DFT results

[ωB97M-V//ωB97X-D3(BJ)] gas-phase dissociative ionization e⁻ + FeCpH → FeCp + H⁺ + 2 e⁻ (remark: not checked against measurements; a ground state's spin is unsure): 0 K thermochemical threshold energy = 16.73 eV
[optB88-vdW//rev-vdW-DF2] the reaction AlH(MeCp)* → Al(MeCp)* + H* on Al/Sc-terminated Al3Sc(111) (remark: this method puts whole depositions too far uphill): energy change of the surface reaction, each species adsorbed on its own = -0.09 eV
[r2SCAN with HSE06 band edges] HfZrO4 in P21, Si on Hf's site, an ordered alloy, with the pure elements as reservoirs (remark: not checked against measurements): defect formation energy E^f for a mid-gap Fermi level = 4.78 eV, most stable charge state with the Fermi level at midgap = 0.00 e
[DFT-HSE06] diamond (C), hydrogen-vacancy pair (H_i–Vac_C), charge -1, spin 1, about C3v symmetry, nucleus: C with 4 C at 1.49 to 1.55 Å, 1.49 Å from the atom with the most spin, mean of 3 alike: smallest-magnitude principal component of the carbon-13 HFC tensor = -8.76 MHz, principal ¹³C hyperfine coupling constant of intermediate magnitude = -10.5 MHz, largest-magnitude principal value of the ¹³C hyperfine tensor = -10.8 MHz, core-polarization correction to the ¹³C Fermi-contact hyperfine coupling = 1.20 MHz
[HSE06-D3(BJ)//r2SCAN+rVV10] clean Si(001)-(2×1) with one P substituted at the closest like top-layer site that is not bonded to the reaction site, reaction PH3(g) → PH2* + H* (dissociative adsorption) at the two atoms of one dimer (bare Si and bare Si), 2.36 nm² cell (remark: r2SCAN+rVV10 missed its lab check on barriers): relative energy of the transition state (zero = separated reactants) = -0.61 eV, activation energy for the back reaction = 1.87 eV
[DFT-PBEsol] isolated Ru adatom at the B step of Ru(0001) (triangular microfacet) whose edge row has Ag in every third site (remark: the same calculation in r2SCAN+rVV10 missed its lab check on metal adatoms; functionals disagree on its spin; the added element's arrangement is assumed; one such structure, met by chance): adsorption energy relative to the gas-phase atom after incorporation into or restructuring of the surface = -7.717 eV
[DFT-HSE06] low quartz (SiO2), phosphorus-boron pair (P_Si–B_Si), in its lowest form at each charge (remark: the supercell may bias an open shell's anisotropy; not checked against measurements): lowest eigenvalue of the elastic dipole tensor in charge state +1, with the Fermi level at the VBM (positive for lattice expansion) = -9.0 eV, median eigenvalue of P_ij for q = +1 and E_F = E_v (positive = lattice expansion) = -5.8 eV, maximum principal elastic dipole, charge +1, E_F − E_VBM = 0 (positive for expansion) = -2.6 eV
[LAK] OsLu3 in Pnma, r2SCAN structure, axes c < a < b: a-axis ρ₀λ figure of merit in the constant-mean-free-path approximation = 41.3 ×10⁻¹⁶ Ω m², ρ₀λ product along b (constant mean free path approximation) = 28.2 ×10⁻¹⁶ Ω m², product of bulk resistivity and electron mean free path for current along c, with constant mean free path = 36.4 ×10⁻¹⁶ Ω m², ρλ (constant λ, from direction-averaged σ) = 34.4 ×10⁻¹⁶ Ω m²
[optB88-vdW//rev-vdW-DF2] conversion of Al(N(CH3)2)2* and IrCl(CO)3* into Al(N(CH3)2)2Cl* and Ir(CO)3* on aluminum/iridium-terminated IrAl(110) (remark: this method puts whole depositions too far uphill): energy change of the surface reaction, each species adsorbed on its own = -0.98 eV
[LAK] La_Hf in the TiN(111)/m-HfO2(001)/TiN(111) stack, 2.7 Å from the electrode's outer plane at interface 1, at a site bonded to 6 O, 6.3×10¹³ per cm² (remark: one site in one model; not checked against measurements): formation energy at the electrode Fermi level, referenced to dhcp La and hcp Hf = 0.21 eV
[r2SCAN+rVV10] otherwise H-covered GaN(000-1), reaction CH3* + H* → CH4(g) (recombinative desorption) at two neighbouring top atoms (N-CH3 and N-H), H on three top atoms in four, 1.05 nm² cell (remark: this method missed its lab check on barriers; a higher saddle may lie on the way; a spin crossing wasn't calculated; the saddle covers only part of the step): barrier height = 3.91 eV
[transition-state theory on RPBE//r2SCAN+rVV10] clean AlAs(110), reaction N (adatom) + As (top layer) → N (top layer) + As (adatom) (an adatom's exchange into the top layer), 1.36 nm² cell (remark: not checked against measurements; a lower path may exist): base-10 logarithm of the barrier-crossing rate constant in s⁻¹ at 400 °C = 10.9, base-10 logarithm of the barrier-crossing rate constant in s⁻¹ at 550 °C = 11.2, base-10 logarithm of the barrier-crossing rate constant in s⁻¹ at 700 °C = 11.5